Computed values

At the transition-state theory on r²SCAN+rVV10 level, MoCl5 adsorbed on a full inhibitor layer of aniline (bound by aniline → C6H6N* + ½ H2; 4.5 per nm²), less one molecule per cell, on pristine (100) surface of TiN (cell footprint 1.78 nm²) (remark: not checked against measurements; the adsorbed precursor is ionized, so this holds only at about one per cell; with estimated vibrations) shows an Arrhenius activation energy for molecular desorption (400 °C) of 1.50 eV, a log10 of the prefactor of molecular desorption in s⁻¹ at 400 °C of 16.8, a log10 of the rate coefficient for molecular desorption in s⁻¹ at 250 °C of 2.4, a log10 of the rate coefficient for molecular desorption in s⁻¹ at 400 °C of 5.6 and a log10 of the rate coefficient for molecular desorption in s⁻¹ at 550 °C of 7.6. At the r²SCAN-D4//ωB97X-D3(BJ) level, Cl⁻ production by DEA to gas-phase CF$_{3}$Cl with CF$_{3}$ as the neutral fragment (remark: not checked against measurements) shows a thermochemical threshold at 0 K of 0.01 eV.